Calculated properties

CeCoGe3 (space group I4mm, tetragonal)
functional: LDA
density of states within about 0.2 eV of the Fermi energy: 1.567 states/eV per atom

khatyrkite (Al2Cu), (101)-oriented surface, 7.5 Å thick film
functional: PBEsol
density of states within about 0.2 eV of the Fermi energy: 0.332 states/eV per atom